interstitial O near the interface of amorphous HfO2 on monolayer MoS2, 5.5 Å into the amorphous HfO2 from interface 1, bonded to 1 Hf + 1 O at charge +1, bonded to 3 Hf at charge -2
functional: r²SCAN+rVV10
remark: one site in one model; one charge is only metastable; the glass itself may hold the carrier; the same calculation in HSE06 missed its lab check
transition level above valence band of monolayer MoS2 (+1/0): -0.23 eV

an O vacancy near the interface of amorphous SiO2 on monolayer MoS2, 7.5 Å into the amorphous SiO2 from interface 1, at a site bonded to 2 Si
functional: r²SCAN+rVV10
remark: one site in one model; one charge is only metastable; includes a wider rearrangement of the stack; not converged with the cell's size; the same calculation in HSE06 missed its lab check
transition level above valence band of monolayer MoS2 (+2/0): -0.28 eV